Calculated properties

| Formula | Space group | Case | Theory | Remark | Result |
|---|---|---|---|---|---|
| Mn5NiS8 | I-4m2 | Ti substituting for Mn (6-fold site), 1 in 10 | r2SCAN meta-GGA | - | density of states within about 0.4 eV of the Fermi level 0.486 states/eV per atom; spin polarisation near the Fermi level 14.45 %; net spin moment of the cell 10.74 μB; largest spin moment on one atom 3.888 μB |
| HfRh₂Cu | P4/mmm | - | r2SCAN meta-GGA | - | density of states within about 0.4 eV of the Fermi level 0.808 states/eV per atom |
| CrPt₉Cu₂ | P4/mmm | neutral Pt vacancy defect (site 3 of 4), 48-atom supercell | DFT (PBEsol) | - | density of states within about 0.4 eV of the Fermi level 1.028 states/eV per atom; spin polarisation near the Fermi level 16.57 %; net spin moment of the cell 10.29 μB; largest spin moment on one atom 2.420 μB |
| Hf₅Ge₃ | P6₃/mcm | substitutional Au on the Hf site (15-fold site), 1/20 substitution | OFR2 | - | density of states within about 0.4 eV of the Fermi level 0.494 states/eV per atom |
| ordered HfS₀.₅Se₁.₂₅Te₀.₂₅ | P3m1 | - | r2SCAN meta-GGA | - | density of states within about 0.4 eV of the Fermi level 0.136 states/eV per atom |
| Y₃Ru₃Ga₈ | C2/m | neutral native Ga interstitial, 28-atom supercell | HSEsol | - | density of states within about 0.4 eV of the Fermi level 0.373 states/eV per atom |
| WPtCu | P4/nmm | neutral H interstitial, 54-atom supercell | DFT (PBEsol) | - | density of states within about 0.4 eV of the Fermi level 0.374 states/eV per atom |
| V₂TiGa₂ | P4/mbm | - | HSE06 hybrid DFT | - | density of states within about 0.4 eV of the Fermi level 0.579 states/eV per atom |
| AgIn | P6/mmm | substitutional Li on the Ag site, 1/18 substitution | SG4 | - | density of states within about 0.4 eV of the Fermi level 0.364 states/eV per atom |
| Mn₂IrRh₂PtAlGa | I2₁2₁2₁ | - | HSE06 hybrid DFT | - | density of states within about 0.4 eV of the Fermi level 0.131 states/eV per atom; spin polarisation near the Fermi level 20.50 %; largest spin moment on one atom 4.157 μB |
| NpIr2Si2 | P4/nmm | - | PBEsol+SOC | not the ground state | density of states within about 0.4 eV of the Fermi level 1.380 states/eV per atom; largest spin moment on one atom 2.861 μB; largest orbital moment on one atom, in size 3.197 μB |
| Y₄PSe₂S | P2/m | substitutional Br on the S site, 1/4 substitution | r2SCAN+SOC | - | density of states within about 0.4 eV of the Fermi level 0.382 states/eV per atom |
| MgY₂N | P6₃/mmc | substitutional Ni on the Mg site, 1/8 substitution | r2SCAN+rVV10 | - | density of states within about 0.4 eV of the Fermi level 0.781 states/eV per atom |
| MnCo₂InN | P2/m | - | HSE06 hybrid DFT | not the ground state; doubtful: the cells may be in different spin or electronic states, so their differences needn't come from the stated change | density of states within about 0.4 eV of the Fermi level 0.193 states/eV per atom; spin polarisation near the Fermi level 2.54 % |
| AgAl5 | P4/mmm | Sn substituting for Al (site 1 of 3), 1 in 20 | AM05 | doubtful | density of states within about 0.4 eV of the Fermi level 0.354 states/eV per atom |
| Nb₅W | Cmmm | neutral W antisite on the Nb site (next to 8 Nb), 24-atom supercell | HSE06 hybrid DFT | - | density of states within about 0.4 eV of the Fermi level 0.992 states/eV per atom |
| Y5Si3 | P63/mcm | Cr substituting for Y (15-fold site), 1 in 20 | HSE06 hybrid DFT | - | density of states within about 0.4 eV of the Fermi level 0.409 states/eV per atom; spin polarisation near the Fermi level 3.00 %; net spin moment of the cell 2.922 μB; largest spin moment on one atom 4.026 μB |
| Ru₅Ni | R32 | substitutional Cu on the Ni site, 1/4 substitution | vdW-DF3-opt1 | - | density of states within about 0.4 eV of the Fermi level 0.980 states/eV per atom |
| Sc7Te | Cmcm | Cl substituting for Te, 1 in 4 | r2SCAN meta-GGA | - | density of states within about 0.4 eV of the Fermi level 1.183 states/eV per atom |
| CuInSn | F4̄3m | substitutional Ga on the In site, dopant: Ga, 25% | LAK | doubtful | density of states within about 0.4 eV of the Fermi level 0.327 states/eV per atom |
| Ta₂Co₃Si | P6₃/mmc | substitutional Ga on the Si site, 1/6 substitution | HSE06 hybrid DFT | - | density of states within about 0.4 eV of the Fermi level 0.600 states/eV per atom |
| Sc₆Se₂S₃ | C2/m | - | optB88-vdW | - | density of states within about 0.4 eV of the Fermi level 0.564 states/eV per atom |
| Co₄Ni₃Cu₃ | P3m1 | - | HSE06 hybrid DFT | doubtful: the run may have ended in a false, metastable or unconverged electronic or spin state | density of states within about 0.4 eV of the Fermi level 0.401 states/eV per atom; spin polarisation near the Fermi level -45.61 %; largest spin moment on one atom 2.146 μB |
| TiV₂Co₉ | P4/mmm | - | r2SCAN meta-GGA | - | density of states within about 0.4 eV of the Fermi level 0.899 states/eV per atom |